Computed values

rev-vdW-DF2 predicts that the reaction AlH3Cl* → AlH3* + Cl* on Al/Cu-terminated θ-CuAl2(101) (remark: this method missed its lab check) has an activation energy (Ea) relative to the adsorbed reactant state of 0.14 eV.